Calculated properties

- gaseous In(OAc)2, name: bis(acetato)indium: ωB97X-D3(BJ) shortest central atom–ligand distance d(In–O) 2.201 angstrom, longest center-to-ligand In–O distance 2.266 angstrom, minimum O-In-O angle 59 deg, max. bond angle O-In-O 138 deg
- gaseous [In(OEt)3]2: PBE0-D3(BJ) r_min(In–O), centre to ligand 1.985 angstrom, maximum In-O distance between the central atom and its ligands 2.128 angstrom, central In atomic charge from intrinsic atomic orbitals 1.30 e, atoms-in-molecules (AIM) charge of the central In atom 1.90 e, interatomic distance between the two central atoms 3.301 angstrom
- gaseous In(OMe)2⁻, singlet, anion of: dimethoxoindium: ωB97X-D3(BJ) shortest central atom–ligand distance d(In–O) 2.104 angstrom, longest center-to-ligand In–O distance 2.137 angstrom, angle between two In–O bonds 94 deg
- gaseous In(O2CH)3⁺, doublet, rearranged, cation of: tris(formato)indium: ωB97X-D3(BJ) shortest In–O distance 2.128 angstrom
- gaseous In(dmamp)3, dmamp: 1-dimethylamino-2-methyl-2-propoxo: PBE0-D3(BJ) r_min(In–O), centre to ligand 2.049 angstrom, maximum In-O distance between the central atom and its ligands 2.078 angstrom, r_min(In–N), centre to ligand 2.448 angstrom, maximum In-N distance between the central atom and its ligands 2.551 angstrom, central In atomic charge from intrinsic atomic orbitals 1.13 e, atoms-in-molecules (AIM) charge of the central In atom 1.87 e
- gaseous In(hfac)3, hfac: hexafluoroacetylacetonato: PBE0-D3(BJ) r_min(In–O), centre to ligand 2.135 angstrom, maximum In-O distance between the central atom and its ligands 2.138 angstrom, central In atomic charge from intrinsic atomic orbitals 1.39 e, atoms-in-molecules (AIM) charge of the central In atom 2.11 e